Simulation summary

| Compound | Space group | Case | Functional | Free-carrier plasma energy [eV] |
|---|---|---|---|---|
| AuZnGe | F-43m | - | r2SCAN, from the optical spectrum | 7.06 |
| PdAs | Fm-3m | - | r2SCAN, from the optical spectrum | 9.02 |
| Mg2ZnTe | Fm-3m, No. 225 | - | r2SCAN+rVV10, from the optical spectrum | 4.73 |
| ThCo2Si2 | I4/mmm | - | r2SCAN, from the optical spectrum | 4.31 |
| Li2MgAl | F-43m, No. 216 | - | r2SCAN, from the optical spectrum | 6.31 |
| Li2PdGe | F-43m, No. 216 | wavelength: 633, thickness: 10 | PBEsol, from the optical spectrum | 7.36 |
| SrZn2 | Imma | wavelength: 633, thickness: 10 | PBEsol, from the optical spectrum | 3.78 |
| Zr2Cu | I4/mmm | - | r2SCAN, from the optical spectrum | 3.95 |
| Zr4PdZn | Cmmm | - | r2SCAN, from the optical spectrum | 2.97 |
| Li2CaC6P | P3m1, No. 156 | - | r2SCAN+rVV10, from the optical spectrum | 4.08 |
| Ca3In10Sb2Te | P4/mmm, No. 123 | - | r2SCAN, from the optical spectrum | 4.38 |
| BaMgGeBi | I4/mmm, No. 139 | - | r2SCAN+rVV10, from the optical spectrum | 4.74 |
| Pd3ZnSb8 | R-3, No. 148 | - | r2SCAN, from the optical spectrum | 3.89 |
| Zr5Al3 | P63/mcm | - | r2SCAN, from the optical spectrum | 2.74 |
| LuCI | C2/m, No. 12 | - | r2SCAN+rVV10, from the optical spectrum | 3.18 |
| Zn8BN | P3m1, No. 156 | - | r2SCAN, from the optical spectrum | 6.19 |
| Li15Mg6Cu15Sb4 | P-3m1 | wavelength: 555, thickness: 10 | PBEsol, from the optical spectrum | 3.16 |
| Lu2IrPd | Fm-3m, No. 225 | wavelength: 633, thickness: 10 | PBEsol, from the optical spectrum | 5.82 |
| In2TaMoS4 | P-6m2 | - | r2SCAN, from the optical spectrum | 4.05 |
| Sr7Tl6I2 | I4/mmm, No. 139 | wavelength: 633, thickness: 10 | r2SCAN+rVV10, from the optical spectrum | 4.16 |
| Li2In3 | P4/nmm, No. 129 | - | r2SCAN, from the optical spectrum | 6.78 |
| Sr2Cu3O5 | Immm | - | r2SCAN, from the optical spectrum | 3.30 |
| niobium trisulphide | P2_1/m, No. 11 | - | r2SCAN, from the optical spectrum | 4.92 |
| LiRh2P2 | I4/mmm, No. 139 | - | r2SCAN, from the optical spectrum | 3.81 |